DD-RSH-CAM predicts that Al2SSe2 in Cc, No. 9 (-1% uniaxial strain along [001]) has a theoretical lowest direct bandgap of 4.200 eV. vdW-DF3-opt2 gives C2H3P in Cmc21, No. 36 (at 4.5 GPa) a theoretical lowest direct bandgap of 2.345 eV. DD-r²SCANH predicts that weberite-type NbLa3O7 in Pnma, No. 62 has a theoretical lowest direct bandgap of 5.003 eV. DFT (PBEsol) predicts that AlGa2In4P7 in R3m, No. 160 (+1% uniaxial strain along [1-100], other dimensions held) has a theoretical lowest direct bandgap of 0.647 eV. hybrid DFT (HSE06) predicts that Na3AsS4 in Pmn21, No. 31 (on the lattice of Ag3AsS4) has a theoretical lowest direct bandgap of 3.082 eV. SCAN+rVV10 gives OsAsP in P2/m, No. 10 a theoretical lowest direct bandgap of 1.176 eV. HSE12s predicts that W2ZnLa2Pb2O12 in R-3, No. 148 has a theoretical lowest direct bandgap of 4.048 eV. hybrid DFT (HSE06) predicts that Ba3ZrTi2O9 in Pmm2 (at 1.5 GPa) has a theoretical lowest direct bandgap of 3.976 eV. TASK predicts that CO2 in P42/mnm, No. 136 has a theoretical lowest direct bandgap of 1.987 eV. DD-RSH-CAM gives Bi2S2ICl in P3m1, No. 156 a theoretical lowest direct bandgap of 2.092 eV. hybrid DFT (HSE06) predicts that Mg3P2O8 in Cmce (+1% biaxial strain in the (001) plane) has a theoretical lowest direct bandgap of 7.353 eV. BEEF-vdW gives C10H5ClSe3 in P-1, No. 2 a theoretical lowest direct bandgap of 0.863 eV.